Computed values

crystal  symmetry  method  remark  E<sub>mix</sub> (ref. ZrN and ScN, both Fm-3m) [meV/atom]
tetragonal N<sub>2</sub>ScZr  P4/mmm  DFT (PBE)  doubtful  -51.54